* Ag adatom on Ag(111): r2SCAN+rVV10 adatom–Ag bond length (shortest) at the most stable site 2.71 angstrom, adsorption height at the most stable site, measured from the clean surface's topmost atom 2.09 angstrom, Bader charge at the most stable site 0.02 e, unsigned Hirshfeld spin moment of the adatom in its ground-state adsorption site 0.00 Bohr magnetons, hcp−fcc hollow-site energy difference 0.005 eV
* isolated Cu adatom on one Ag layer pseudomorphic with W(110): r2SCAN+rVV10 (remark: the clean slab's structure differs between functionals; the added element's arrangement is assumed) adatom–Ag bond length (shortest) at the most stable site 2.50 angstrom, adsorption height at the most stable site, measured from the clean surface's topmost atom 1.76 angstrom, Bader charge at the most stable site 0.04 e, unsigned Hirshfeld spin moment of the adatom in its ground-state adsorption site 0.00 Bohr magnetons